Task: estimate the GGA-PBEsol result for the (100) surface of HInO2 (Pmn21) (4.9 Å film).
Answer: valence band maximum below the vacuum level 6.11 eV

Q: What does PBE+D3(BJ) give for an atomically thin sheet of epsilon-indium(II) selenide (2 layers)?
A: The valence band maximum below the vacuum level is 5.64 eV.

Q: What does r²SCAN give for a (100)-oriented surface of Ta$_{2}$O$_{5}$ (ditantalum pentoxide) (Pmmn, orthorhombic) (9.7 Å film)?
A: The valence band maximum below the vacuum level is 6.44 eV.

Task: estimate the HSE06@PBE result for a (11$\bar{2}$0)-oriented Si$_{3}$Ge$_{2}$Sn surface (P3m1, trigonal) (8.1 Å film, hydrogen-capped).
Answer: valence band maximum below the vacuum level 4.94 eV

Task: estimate the DFT-LDA result for a sheet of In6Se5S (remark: doubtful).
Answer: valence band maximum below the vacuum level 6.21 eV

Q: What does GGA-PBE give for a (110)-oriented ordered Sc$_{0.8}$In$_{0.2}$N surface (I4/mmm, tetragonal) (9.1 Å film)?
A: The valence band maximum below the vacuum level is 3.83 eV.

Task: estimate the GGA-PBE result for a (11$\bar{2}$0)-oriented B$_{2}$AsSb surface (R3m, rhombohedral) (8.9 Å film).
Answer: valence band maximum below the vacuum level 4.86 eV

Task: estimate the HSE06@PBE result for a free-standing 2D crystal of In3TeSeS (remark: doubtful).
Answer: valence band maximum below the vacuum level 6.19 eV

Q: What does vdW-DF-C09 give for a sheet of InGaSSe (remark: doubtful)?
A: The valence band maximum below the vacuum level is 5.79 eV.

Q: What does GGA-PBEsol give for the (110) surface of CaV2O6 (C2/m) (3.4 Å film)?
A: The valence band maximum below the vacuum level is 7.15 eV.

Task: estimate the HSE result for an atomically thin sheet of PtS$_{2}$ (platinum disulphide) (P$\bar{3}$m1, trigonal) (3 layers).
Answer: valence band maximum below the vacuum level 5.83 eV

Task: estimate the GGA-PBEsol result for a (001)-oriented CaMgO$_{4}$ surface (P2$_{1}$/c, monoclinic) (5.2 Å film).
Answer: valence band maximum below the vacuum level 4.69 eV

Task: estimate the DFT-LDA result for a (110)-oriented cubic aluminum monophosphide surface (9.7 Å film).
Answer: valence band maximum below the vacuum level 5.86 eV

Experimentally, SrF2 (Fm-3m) has an ionisation energy of 10.96 eV (printed as work function, counted from valence band top).
Task: estimate the r²SCAN result for a (110)-oriented cubic strontium difluoride surface (10.4 Å film).
Answer: valence band maximum below the vacuum level 6.79 eV

Task: estimate the GGA-PBEsol result for a (100)-oriented Rb$_{2}$SiBrI$_{5}$ surface (I4mm, tetragonal) (15.8 Å film).
Answer: valence band maximum below the vacuum level 5.63 eV

Task: estimate the DFT-LDA result for a (100)-oriented orthorhombic strontium hafnium oxide surface (Pnma, orthorhombic) (8.6 Å film).
Answer: valence band maximum below the vacuum level 5.96 eV

Q: What does r²SCAN give for a (11$\bar{2}$0)-oriented Li$_{4}$NCl surface (R$\bar{3}$m, rhombohedral) (7.2 Å film)?
A: The valence band maximum below the vacuum level is 3.53 eV.

Task: estimate the DFT-LDA result for a (100)-oriented alpha-anhydrous cadmium sulfate surface (Pmn2$_{1}$, orthorhombic) (13.0 Å film).
Answer: valence band maximum below the vacuum level 7.90 eV

Task: estimate the AM05 result for a (110)-oriented surface of LiAlH$_{4}$ (lithium alanate) (P$\bar{4}$3m, cubic) (5.7 Å film).
Answer: valence band maximum below the vacuum level 6.85 eV

Task: estimate the r²SCAN result for a (100)-oriented TiWO$_{5}$ surface (Pmn2$_{1}$, orthorhombic) (5.7 Å film).
Answer: valence band maximum below the vacuum level 7.25 eV

Q: What does r²SCAN give for a (100)-oriented slab of GaAl$_{2}$As$_{3}$ (about 10 Å thick ({110} on the underlying cubic axes))?
A: The valence band maximum below the vacuum level is 5.49 eV.

Task: estimate the HSE06@PBE result for a (11$\bar{2}$0)-oriented surface of MgSiN$_{2}$ (magnesium silicon nitride) (R3m, rhombohedral) (9.3 Å film).
Answer: valence band maximum below the vacuum level 5.68 eV

Task: estimate the GGA-PBE result for a (110)-oriented LiAgF$_{2}$ surface (I$\bar{4}$2d, tetragonal) (5.5 Å film).
Answer: valence band maximum below the vacuum level 6.23 eV

Q: What does PBE+D3(BJ) give for an atomically thin sheet of CdCl$_{2}$ (cadmium dichloride) (R$\bar{3}$m, rhombohedral) (5 layers)?
A: The valence band maximum below the vacuum level is 7.93 eV.